DFT results

Calculations on a C atom (in C6H14O3V; bonded to H, O and 2 C; one of 2 alike) of the adsorbed product of the step N-H* + VO(OiPr)3 → N-VO(OiPr)2* + iPrOH on (0001)-oriented β-Si3N4 with surface concentrations of 6.0 × 10¹⁴ NH2/cm² and 6.0 × 10¹⁴ NH/cm² (coverage = 0.67/nm2) with r²SCAN on r²SCAN+rVV10 geometries (remark: the product may have lower forms) yield a Bader charge on C in the ground state of 0.52 e, a Bader charge of C with the core hole (hole charge included) of -0.56 e, an adsorbate Bader electron gain in the core-hole state (overstates charge transfer) of 0.15 and a max–min spread in initial-state C 1s chemical shifts among like atoms of 0.11 eV.
With r²SCAN on r²SCAN+rVV10 geometries, we obtain for a C atom (in C5H10O2; bonded to 2 O and C, and to C of the surface) of reacted tBuCOOH (turned into C6H13O2 (with CH3 from the slab, on Si)) on amorphous SiO2 with 2.1 OSiMe3 and 2.1 OH per nm² (coverage 0.69 per nm²) (remark: one small patch, and a learned potential made the glass; the surface is metastable, as it has a lower form; other products may be lower) a Bader charge on C in the ground state of 1.04 e, a Bader charge of C with the core hole (hole charge included) of -0.02 e and an adsorbate Bader electron gain in the core-hole state (overstates charge transfer) of 0.61.
With r²SCAN on r²SCAN+rVV10 geometries, we obtain for a C atom (bonded to O and W, and to N of the surface; C-O 1.29 Å, C-W 2.20 Å, C-surface N 1.44 Å) of intact adsorbed W(CO)6 on clean AlN(10-10) surface (coverage = 1.08/nm2) (remark: at best metastable, as a reacted form is lower; a bond of the surface opens) a Bader charge on C in the ground state of 0.92 e.
With r²SCAN on r²SCAN+rVV10 geometries, we obtain for a C atom (bonded to 2 H and 2 C; one of 2 alike) of intact adsorbed tricarbonyl(1,3-cyclohexadiene)ruthenium on bare Cu(111) (coverage 1.14 per nm²) (remark: partly dissociated, with a bond stretched by over 18%; at best metastable, as a reacted form is lower) a Bader charge on C in the ground state of 0.06 e.